Simulation summary

Q: What does B2GP-PLYP-D3(BJ)//ωB97X-D3(BJ) give for the gas-phase dissociative ionization e⁻ + CoCl2(py) → CoCl2 + pyridine⁺ + 2 e⁻ (py: pyridine) (remark: not checked against measurements)?
A: The thermodynamic threshold energy at 0 K is 10.51 eV.

Task: estimate the HSE06 on r2SCAN+rVV10 geometries result for non-polar orthorhombic (Pbcn) HfO2 with Ce on 12.5% of the cation sites, with the dopants filling adjacent cation planes in turn, normal to the polar phase's b axis (stress-free, Hf28Ce4O64 cell) (remark: not checked against measurements).
Answer: highest occupied level relative to that of the polar Pca2_1 phase, aligned at the anions -0.29 eV and ΔE_CBM vs polar Pca21 phase (anion alignment) -0.30 eV

Q: What does r2SCAN on HSE06 geometries give for a nitrogen substitutional on oxygen adjacent to interstitial hydrogen in monoclinic zirconium(IV) oxide (space group P21/c, monoclinic) (charge +1, spin 1/2, on the O site with 3 Zr at a mean 2.09 Å, about C1 symmetry, nucleus: Zr with 6 O at 2.10 to 2.22 Å, 1 N at 2.22 Å and 1 H at 2.38 Å, 2.22 Å from the atom with the most spin) (remark: this charge is never the stable one; the isotropic part lacks core polarization; in a test radical the isotropic part was over 25% off the all-electron value)?
A: The axial hyperfine parameter b of ⁹¹Zr (defined by A∥ = a + 2b) is -1.48 MHz.

Q: What does ωB97M-V//ωB97X-D3(BJ) give for anion dissociation (WFCl3⁻ → WFCl2⁻ + Cl, gas phase) (remark: not checked against measurements; a ground state's spin is unsure)?
A: The ΔE_diss(0 K) is 4.60 eV.

Task: estimate the HSE06-D3(BJ)//r2SCAN+rVV10 result for the etch reaction MgO(s) + 2 HCl(g) + 2 CO(g) → MgCl2(CO)2(g) + H2O(g) of bulk MgO (space group Fm-3m) (remark: only r2SCAN+rVV10 has a lab check's verdict).
Answer: overall reaction energy, normalised to the number of atoms removed 0.77 eV

Q: What does PBE0-D3(BJ)//ωB97X-D3(BJ) give for the gas-phase ion-pair formation e⁻ + HfF3 → HfF2⁺ + F⁻ + e⁻ (remark: not checked against measurements)?
A: The thermodynamic threshold energy at 0 K is 11.05 eV.

Q: What does scalar-relativistic CCSD(T) give for an isolated Rb⁰–Os⁰ atom pair (lowest state found, E(AB) − E(A) − E(B)) (remark: not checked against measurements; lacks spin-orbit coupling, which matters here)?
A: The energy relative to the separated atoms at R = 1.8 Å is 6.129 eV, the energy relative to the separated atoms at R = 2.2 Å is 0.727 eV, the energy relative to the separated atoms at R = 2.4 Å is -0.261 eV and the energy relative to the separated atoms at R = 2.6 Å is -0.823 eV.

Task: estimate the ωB97M-V//ωB97X-D3(BJ) result for the electron-induced cleavage of a free SiH2(SH) molecule into neutral SiH2, the SH⁺ fragment ion and 2 outgoing electrons (remark: not checked against measurements).
Answer: thermodynamic threshold energy at 0 K 13.13 eV

Q: What does r2SCAN give for an O atom (bonded to 1 Ga and 3 Zn; 3.77 Å from the defect) at an O vacancy (charge 0; the missing O was bonded to 2 In, 1 Ga and 1 Zn; nearest metals In at 1.8 Å, Zn at 1.9 Å, Ga at 2.2 Å, In at 2.7 Å and Zn at 3.2 Å) in InGaZnO4 in the amorphous phase (remark: such values missed their lab check; a learned potential made the glass)?
A: The ¹⁷O quadrupole coupling constant (C_Q) is 4.86 MHz and the EFG asymmetry parameter η is 0.61.

Q: What does PBE0-D3(BJ)//ωB97X-D3(BJ) give for the gas-phase dissociative ionization e⁻ + Hf(SiMe3)(OMe)3 → Hf(SiMe3)(OMe)2⁺ + OCH3 + 2 e⁻ (remark: not checked against measurements)?
A: The thermodynamic threshold energy at 0 K is 10.88 eV.

Q: What does r2SCAN with HSE06 band edges give for a carbon substitutional on hafnium in hafnium zirconate (space group Cmmm, orthorhombic) (remark: the carriers may be the host's own; a charge may not be stable; such peaks were too low in GaN)?
A: The Eem (radiative e⁻ capture, initial charge +4) is 1.51 eV.

Task: estimate the PBEsol ΔSCF on r2SCAN+rVV10 geometries result for a Cl atom (bonded to Hf; one of 2 alike) of intact adsorbed HfCl4 on bare Si(100) in the p(2×2) buckled-dimer reconstruction (coverage 0.85 × 10¹⁴ cm⁻²) (remark: its lab check passed, but had no case like this; at best metastable, as a reacted form is lower; less sure, as electrons probably drifted into a level that the hole pulls down).
Answer: BE(Cl 2p3/2) relative to E_vac of the surface prior to adsorption (single-line experimental calibration) 203.79 eV

Q: What does HSE06 give for wurtzite Al0.83Sc0.17N doped with 16.7% Gd on the cation sites (fully relaxed Al32Sc8Gd8N48 supercell, one special quasi-random structure) (remark: not checked against measurements)?
A: The a is 3.314 Å and the lattice constant c is 5.111 Å.

Task: estimate the ωB97M-V/SMD//B3LYP-D4 result for the aqueous cleavage of the Si-F bond of Si(OSiH3)2(OH)-F (a cluster model of fluorinated SiO2) by acid hydrolysis with H3O⁺ (3 added explicit waters, c(etchant) = 1 mol/L, along the associative path) (remark: this method missed its lab check; probably too high, as the hydronium must stay beside the bond).
Answer: electronic energy of the pre-reaction complex with respect to the separated reactants -33.4 kJ mol⁻¹, electronic energy of the first saddle point (Si–O bond formation) measured from the separated reactants -5.7 kJ mol⁻¹, relative electronic energy of the adduct intermediate (separated reactants set to zero) -17.1 kJ mol⁻¹, electronic energy ΔEel of the second TS (H transfer with rupture of the Si–F bond) referenced to the infinitely separated reactants 37.6 kJ mol⁻¹ and electronic energy of the product complex relative to the isolated reactants -3.5 kJ mol⁻¹

Task: estimate the r2SCAN result for wurtzite GaN doped with 16.7% Sc on the cation sites ((0001) monodomain film, in-plane biaxial strain +3%, a single quasi-random Ga40Sc8N48 configuration) (remark: not checked against measurements).
Answer: piezoelectric coefficient e33 1.82 C/m², piezoelectric coefficient e31 -0.22 C/m², piezoelectric coefficient e15 -0.10 C/m² and clamped-film piezoelectric coefficient e31,f -0.95 C/m²

Task: estimate the RPBE result for the clean Ta-terminated θ-TaN(0001) surface with an adsorbed W_6 cluster (prior to any reaction with the substrate) (remark: the same calculation in r2SCAN+rVV10 missed its lab check; a larger cell may hold a lower, longer shape).
Answer: energy of the heaped or upright form less the flat-lying form 0.70 eV